1. Bi₂O₆S (space group C2/c): r²SCAN+rVV10 ρ 7.80 g/cm3, energy relative to competing phases -60 meV per atom, atomization energy per atom 4.36 eV per atom
2. NiTe₄Zr₂ (space group Pm): DFT (r2SCAN) ρ 6.04 g/cm3, energy relative to competing phases 27 meV per atom, atomization energy per atom 4.51 eV per atom, density of states at the Fermi energy 0.22 per eV per atom
3. IrLaO₆Rb₃ (space group R3̄c): DFT-PBEsol ρ 5.65 g/cm3, energy relative to competing phases 6 meV per atom
4. H₅Mo₂N₈O₂Re₃ (space group P3m1): r²SCAN+rVV10 ρ 8.22 g/cm3, energy relative to competing phases 11 meV per atom, atomization energy per atom 5.19 eV per atom, density of states at the Fermi energy 0.03 per eV per atom
5. AgO₃W (space group Pm3̄m): DFT (r2SCAN) ρ 9.54 g/cm3, energy relative to competing phases 242 meV per atom, atomization energy per atom 5.48 eV per atom, density of states at the Fermi energy 0.22 per eV per atom
6. O₇S₃ (space group P1): DFT (r2SCAN) ρ 2.02 g/cm3, energy relative to competing phases 38 meV per atom, atomization energy per atom 3.91 eV per atom
7. Ba₂HfO₆Pb (space group R3̄): DFT (r2SCAN) ρ 8.32 g/cm3, energy relative to competing phases -1 meV per atom, atomization energy per atom 5.82 eV per atom
8. monoclinic NbTe₂ (space group C2/m): optB86b-vdW ρ 7.36 g/cm3, energy relative to competing phases -52 meV per atom, density of states at the Fermi energy 0.40 per eV per atom; vs measured: density = 7.6 g/cm³
9. Sb4Si3O12 (space group I-43d): DFT (r2SCAN) ρ 4.61 g/cm3, energy relative to competing phases 7 meV per atom, atomization energy per atom 5.23 eV per atom
10. B₈CdO₁₄Sr (space group Pmn2₁): DFT (r2SCAN) ρ 4.30 g/cm3, energy relative to competing phases 20 meV per atom, atomization energy per atom 6.44 eV per atom
11. Al₈F₄₈InNa₆Rb₁₇ (space group Immm): DFT (r2SCAN) ρ 3.93 g/cm3, energy relative to competing phases 19 meV per atom, atomization energy per atom 4.56 eV per atom
12. AlB₆Mn₅ (space group Pmmm): DFT (r2SCAN) ρ 5.75 g/cm3, energy relative to competing phases 30 meV per atom, atomization energy per atom 5.12 eV per atom, density of states at the Fermi energy 0.38 per eV per atom